Computed values

According to LDA, Cs2LiCrH6 (space group P-3m1) (spins ferromagnetic) has a total magnetic moment per atom of 0.3 μB/atom. At the r2SCAN level, SrCu6F8 (space group No. 148) (remark: doubtful) shows a c lattice constant of 8.839 angstrom. According to B3LYP, SrAg2GeS2Se2 (space group P1) has a calculated direct gap Eg,dir of 1.506 eV. According to r2SCAN, NiAs-type AlAs (space group P63/mmc) (+1% uniaxial strain along [0001]) has an average transverse strain of -0.308 %. According to PBEsol, Ti2V2CN3 (space group No. 65) has a volume per atom of 9 Å^3/atom. At the DD-RSH-CAM level, C7H3ClN2O2 (space group P-1) shows a calculated direct gap Eg,dir of 5.816 eV. At the r2SCAN level, Pd7PbP2 (space group No. 139) shows a volume per atom of 16 Å^3/atom. At the r2SCAN+rVV10 level, NbRu5CoAl5 (space group No. 119) (under an applied pressure of 6 GPa) shows a density of electronic states g(E) within roughly 0.4 eV on either side of the Fermi level of 0.507 states/eV per atom. According to HSE06, NbInF3 (space group Pm-3m) (on the lattice of VInF3) (remark: doubtful: a missing or small moment may come from starting with too little spin, or none) has a calculated band-gap energy of 0.0 eV. At the r2SCAN level, Sn3CdS2Se2 (space group No. 166) shows a calculated direct gap Eg,dir of 0.259 eV. At the GFN1-xTB (tight binding) level, In2Ga5P7 (space group R3m) shows a volume per atom of 23 Å^3/atom. According to r2SCAN, Cd4ZnS5 (space group R3m) (+2.4% biaxial strain in the (0001) plane) has an a-axis lattice constant of 4.179 angstrom, a c lattice constant of 49.41 angstrom, a ρ of 4.502 g/cm3, an average distance from each atom to its closest neighbor of 2.498 angstrom, a minimum first-shell coordination distance d_min of Cd of 2.547 angstrom and a maximum first-shell Cd–neighbour separation r_max of 2.555 angstrom. According to HSE06, Ni3CdAl2 (space group No. 123) has a density of electronic states g(E) within roughly 0.2 eV on either side of the Fermi level of 0.297 states/eV per atom. At the vdW-DF2 level, ordered In0.5Ga0.5As (space group No. 156) (remark: without LO-TO splitting) shows a highest Γ-point phonon frequency of 209 1/cm. At the PBEsol level, ZnPbH6 (space group No. 166) shows a volume per atom of 9 Å^3/atom. According to BEEF-vdW, SnMoS2Se2 (space group No. 6) (under an applied pressure of 8 GPa) has a volume per atom of 20 Å^3/atom. At the rVV10 level, C2MgN2Se2 (space group No. 14) shows a volume per atom of 20 Å^3/atom. At the LDA level, NaAl2S3I (space group Cm) shows a formation enthalpy of -1.2 eV per atom. At the PET-OMat-S (machine-learned potential) level, Nb4Mo3Ir2 (space group No. 164) shows a frequency of the lowest Γ-point optical mode (negative values denote imaginary frequencies) of 81.29 1/cm. At the PBEsol level, BaCaNH (space group No. 186) (under uniaxial strain of -1.2% in the [0001] direction) shows a volume per atom of 19 Å^3/atom. According to HSE06, Co2Pd2Ni (space group No. 107) has a calculated band-gap energy of 0.0 eV. According to PBEsol+D3, C5H4N2O3Se2 (space group P-1) (at 3 GPa) has a calculated direct gap Eg,dir of 2.184 eV. At the r2SCAN level, MgHfF6 (space group P-31c) (remark: doubtful: two programs disagree under PBEsol) shows a mean distance between the hafnium site and the 6 closest atoms of 1.994 angstrom. According to optB88-vdW, Au3NiIn2 (space group No. 156) has a density of electronic states g(E) within roughly 0.2 eV on either side of the Fermi level of 0.401 states/eV per atom. At the PBEsol level, HgInSbSe (space group R3m) shows a formation enthalpy of -0.2 eV per atom. At the HSE06 level, MgAg2SnS4 (space group I222) shows a calculated direct gap Eg,dir of 2.857 eV. At the r2SCAN level, BaAs3 (space group No. 14) (at the lattice parameters of BaP3) shows an optical absorption threshold at 10 per micron of 1.586 eV, a power reflection coefficient at 589 nm of 41.94 %, a 589 nm refractive index of 4.179, an Im(ñ) at 589 nm of 1.402, a 193 nm refractive index of 1.687 and an Im(ñ) at 193 nm of 2.495. According to HSE06, IrNi (space group No. 221) has a density of electronic states g(E) within roughly 0.2 eV on either side of the Fermi level of 0.688 states/eV per atom and a mean Fermi velocity ⟨vF⟩ of 6.009 10⁵ m/s. At the r2SCAN level, CoRuCuAl2 (space group P4mm) (+5.4% shear strain between [001] and [100]) shows an average distance from each atom to its closest neighbor of 2.453 angstrom, a minimum first-shell coordination distance d_min of Cu of 2.451 angstrom and a maximum first-shell Cu–neighbour separation r_max of 3.148 angstrom. According to CHGNet 0.3.0 (machine-learned potential), BaRhSi (space group No. 198) ((110) biaxial strain, ε = -1%) has an E_strain of 0.846 meV atom⁻¹ and a ⟨σ∥⟩ (tension positive) of -0.546 GPa. At the GAM level, PbTl2MoWO8 (space group No. 160) (remark: doubtful) shows a me* of 1.07 m_e. At the r2SCAN+rVV10 level, Ba2CdBr6 (space group No. 162) shows a formation enthalpy of -2.1 eV per atom.